formula	symmetry	system	theory	remark	result	measured
Rb2Sn(IO3)6	R-3	-	r²SCAN	-	Fröhlich coupling constant α for electrons 3.77; electron-polaron binding energy E$_b$ 149 meV; electron polaron effective mass 2.4 m_0; valence-band Fröhlich constant 10.5; ⟨ħω_LO⟩ 38 meV	-
W3Mo	P2/m	-	r²SCAN	-	phonon energy ħω below which 50% of the resistivity ρ(77 K) arises 20 meV	-
zinc-blende MgSe	F-43m	-	r2SCAN+rVV10	-	calculated E$_g$^dir 3.31 eV	band gap = 4.0 eV (zincblende)
Ga2SbP	I-42d	-	r2SCAN with spin–orbit coupling	The undoped crystal's own electrons and holes change the coefficient by 10 μV/K or more up to 10¹⁸ per cm³ at 900 K, and the second set's often at heavier doping and lower temperature too. Those values hang on the gap, and on giving electrons and holes the same relaxation time. r2SCAN usually makes a gap too narrow. HSE06 gives these bands a gap of 1.53 eV	intrinsic thermopower at 600 K with a scattering rate proportional to the density of states -26 μV K⁻¹; intrinsic thermopower at 900 K with a scattering rate proportional to the density of states -59 μV K⁻¹	-
Mn$_2$SrP$_2$	I4/mmm	-	r2SCAN and HSE06	-	static relative permittivity 20.9	-
argentic oxide	P2$_1$/c	at 300 K	r²SCAN	-	κ$_{ph}$ 6.8 W m-1 K-1; isotopically pure lattice thermal conductivity 6.8 W m-1 K-1; lattice thermal conductivity κ$_L$ for 100 nm grains 5.3 W m-1 K-1; lattice thermal diffusivity (D$_{lat}$) 2.6 mm²/s; volumetric heat capacity at constant volume 2.56 MJ/(m³ K); mode-heat-capacity-weighted average anharmonic linewidth as a percentage of frequency 1.4	-
RhInO$_3$ perovskite	-	holes	HSE06 with spin–orbit coupling	-	thermoelectric power (TEP) at 900 K with doping of 1e+18 per cubic centimetre 832 μV K⁻¹; thermoelectric power (TEP) at 900 K with doping of 1e+19 per cubic centimetre 634 μV K⁻¹; thermoelectric power (TEP) at 900 K with doping of 1e+20 per cubic centimetre 435 μV K⁻¹; thermoelectric power (TEP) at 900 K with doping of 1e+21 per cubic centimetre 237 μV K⁻¹	-
Ir$_2$Ni	Immm	-	r²SCAN	-	rms vibrational amplitude of nickel along a single axis at T = 0 K 0.039 Å; rms vibrational amplitude of iridium along a single axis at T = 0 K 0.026 Å	-
Sc3Ir2PdSn3	P-62m	-	PBEsol with spin–orbit coupling	-	resistivity ρ at 300 K 52.0 μΩ-cm	-
AlMnLa$_3$S$_7$	P6$_3$	-	r2SCAN and HSE06	-	maximum longitudinal piezoelectric coefficient e$_{33}$* 1.75 C/m²; maximum longitudinal piezoelectric strain constant 49.0 pC/N; maximum shear piezoelectric coefficient d 51.1 pC/N; hydrostatic d coefficient magnitude 15.6 pC/N; maximum longitudinal piezoelectric voltage coefficient 167 mV m/N; (k_t²)_max 18.0 %	-
Zn3As2O6	P21/c	at 600 K	r²SCAN	-	intragrain lattice thermal conductivity along a for a grain size of 100 nm 0.80 W m-1 K-1; lattice thermal conductivity along the b axis within a single 100 nm grain 1.2 W m-1 K-1; phonon thermal conductivity in the c direction inside one 100 nm grain 0.80 W m-1 K-1	-
Mo$_3$WS$_8$	P$\bar{6}$m2	at 300 K	r2SCAN+rVV10	-	force from third-order IFCs as % of that from second-order IFCs at classical thermal displacements 12; 4ph percentage of the scattering rate of heat-carrying modes 3; percent of lattice heat conduction due to interband phonon tunneling 0.00	-